DFT results

* Pd4Te (space group Fdd2): DFT (r2SCAN) volume 16.6 Å³ per atom
* MgAlFe2Ni4C2 (space group I4/mmm): SevenNet-l3i5 (machine-learned potential) volume 11.0 Å³ per atom
* Nb<sub>3</sub>W<sub>4</sub>Mo<sub>4</sub> intermetallic (space group C2/m): PET-OMat-S (machine-learned potential) volume 16.5 Å³ per atom
* Sc2CrC2 (space group C2/m): DFT (PBEsol) volume 13.0 Å³ per atom